compound; space group; system; method; remark; result
elemental silver; Fm-3m, No. 225; Cu_Ag at the ISF on the (111) plane, relative to its site in the bulk; RPBE on rescaled r2SCAN geometries (VASP); not checked against measurements; "site energy at 1.2 Å from the fault center (hexagonal stacking) 0.005 eV; E_site at d = 3.6 Å from the fault center (cubic layer) 0.003 eV; E_site at d = 5.9 Å from the fault center (cubic layer) 0.000 eV"
metallic rhodium; Fm-3m, No. 225; foreign Al atom on the (111) crystal face, unreconstructed, with the B step (close-packed, with a triangular microfacet), on the vicinal (332) surface with terraces 12.3 Å wide, one Al per 8.0 Å of step, relative to Al in place of a top-layer Rh atom in the terrace's middle; RPBE on rescaled PBEsol geometries; not checked against measurements; "site energy for substitution of a step-edge Rh atom -0.10 eV; relative energy of the solute on a first-layer Rh lattice site at the base of the step 0.08 eV; E_site (solute adatom attached to the step, μ_Rh = E_bulk per atom) 0.39 eV; E_site (solute adatom on the terrace, μ_Rh = E_bulk per atom) 1.19 eV"
copper; Fm-3m, No. 225; foreign Au atom on the (111) crystal face, unreconstructed, with the B step (close-packed, with a triangular microfacet), on the vicinal (332) surface with terraces 11.7 Å wide, one Au per 7.6 Å of step, relative to Au in place of a top-layer Cu atom in the terrace's middle; PBEsol; not checked against measurements; "site energy for substitution of a step-edge Cu atom -0.03 eV; relative energy of the solute on a first-layer Cu lattice site at the base of the step 0.23 eV; E_site (solute adatom attached to the step, μ_Cu = E_bulk per atom) 0.32 eV; E_site (solute adatom on the terrace, μ_Cu = E_bulk per atom) 0.96 eV"
molybdenum; Im-3m, No. 229; foreign Bi atom on the (110) crystal face, unreconstructed, with the step along [1-11], on the vicinal (5 4 -1) surface with terraces 11.5 Å wide, one Bi per 8.1 Å of step, relative to Bi in place of a top-layer Mo atom in the terrace's middle; PBEsol; not checked against measurements; "site energy for substitution of a step-edge Mo atom -0.56 eV; E_site (solute adatom attached to the step, μ_Mo = E_bulk per atom) -0.57 eV; E_site (solute adatom on the terrace, μ_Mo = E_bulk per atom) 0.04 eV"
gold; Fm-3m, No. 225; O interstitial at the (111) ISF, relative to its lowest site in the bulk; PBEsol on rescaled r2SCAN geometries (VASP); not checked against measurements; relative energy of the site adjacent to 4 gold atoms at a distance of 3.0 Å from the middle of the fault -0.002 eV
tungsten; Im-3m, No. 229; foreign Si atom on the (110) crystal face, unreconstructed, with the step along [1-11], on the vicinal (5 4 -1) surface with terraces 11.6 Å wide, one Si per 8.2 Å of step, relative to Si in place of a top-layer W atom in the terrace's middle; PBEsol; not checked against measurements; "site energy for substitution of a step-edge W atom -0.39 eV; relative energy of the solute on a first-layer W lattice site at the base of the step 1.09 eV; E_site (solute adatom attached to the step, μ_W = E_bulk per atom) -0.28 eV; E_site (solute adatom on the terrace, μ_W = E_bulk per atom) 0.39 eV"
carbon; Fd-3m, No. 227; Te_C at the ISF on the (111) plane, charge 0, relative to its site in the bulk; PBEsol on rescaled r2SCAN geometries (VASP); "not checked against measurements; a lower structure may be missing"; "site energy at 0.3 Å from the fault center (hexagonal stacking) -1.001 eV; site energy at 1.8 Å from the fault center (hexagonal stacking) -0.287 eV"
CdSe; P63mc; S on Se's site at the I2 stacking fault on (0001), charge 0, relative to its site in the bulk; PBEsol on rescaled r2SCAN geometries (VASP); not checked against measurements; "site energy at 0.4 Å from the fault center toward the anion face (cubic stacking) 0.005 eV; E_seg (cubic stacking, 3.1 Å from the fault midplane toward the cation face) 0.005 eV; E_site (hexagonal stacking, 4.0 Å from the fault midplane toward the anion face) 0.001 eV"
ruthenium metal; P6₃/mmc, No. 194; foreign Co atom on the (0001) crystal face, unreconstructed, with the A step (close-packed, with a square microfacet), on the vicinal (01-19) surface with terraces 10.5 Å wide on average, between A and B steps in turn, one Co per 8.1 Å of step, relative to Co in place of a top-layer Ru atom in the terrace's middle; PBEsol; not checked against measurements; "site energy for substitution of a step-edge Ru atom -0.27 eV; relative energy of the solute on a first-layer Ru lattice site at the base of the step 0.13 eV; E_site (solute adatom attached to the step, μ_Ru = E_bulk per atom) -0.06 eV; E_site (solute adatom on the terrace, μ_Ru = E_bulk per atom) 1.01 eV"
aluminum antimonide; F-43m, No. 216; C_Sb at the ISF on the (111) plane, charge -1, relative to its site in the bulk on the polar fault's lower-energy side; r2SCAN (VASP); "not checked against measurements; uncertain by about 0.005 eV from the potential step across the fault"; "E_site (hexagonal stacking, 0.5 Å from the fault midplane toward the anion face) 0.057 eV; segregation energy in a hexagonally stacked layer 3.1 Å from the fault centre towards the cation face 0.048 eV; site energy at 4.0 Å from the fault center toward the anion face (cubic stacking) 0.020 eV; site energy at 11.2 Å from the fault center toward the anion face (cubic stacking) 0.001 eV"
GaP; F-43m; B on Ga's site at the coherent twin boundary on (111), a rotation twin, charge 0, relative to its site in the bulk; HSE06 on r2SCAN geometries (VASP); not checked against measurements; "E_site (hexagonal stacking, 1.2 Å from the fault midplane toward the anion face) 0.052 eV; E_seg (cubic stacking, 2.0 Å from the fault midplane toward the cation face) -0.009 eV"